DFT results

Calculations on substitutional Mn on the Al site in cubic ordered Ga0.875Al0.125As (#216) (an ordered alloy) with hybrid DFT (HSE06) yield a nearest-neighbour distance dNN of Mn (neighbour: As), charge 0 of 2.49 angstrom, an off-centre displacement of the Mn atom at charge 0 of 0.03 angstrom, a nearest-neighbour distance dNN of Mn (neighbour: As), charge -1 of 2.50 angstrom and an off-centre displacement of the Mn atom at charge -1 of 0.02 angstrom.
With hybrid DFT (HSE06), we obtain for Mn on B's site in cubic BAs (F-43m) a nearest-neighbour distance dNN of Mn (neighbour: As), charge +1 of 2.31 angstrom, an off-centre displacement of the Mn atom at charge +1 of 0.04 angstrom, a nearest-neighbour distance dNN of Mn (neighbour: As), charge 0 of 2.31 angstrom, an off-centre displacement of the Mn atom at charge 0 of 0.02 angstrom, a nearest-neighbour distance dNN of Mn (neighbour: As), charge -1 of 2.29 angstrom and an off-centre displacement of the Mn atom at charge -1 of 0.05 angstrom.